Calculations on the reaction O-Cu(acac)* + H2O → O-Cu(OH)* + Hacac (co-reactant's ligand exchange; following O-H* + Cu(acac)2 → O-Cu(acac)* + Hacac; the grafted Cu is bonded to one O of the surface) on α-cristobalite SiO2(101) with 4.9 single silanols per nm² (1.63 nm² cell) with r2SCAN+rVV10 (remark: the saddle may be that of another motion) yield a QTAIM (Bader) charge of the reacting Cu atom at the transition state of 1.22 e.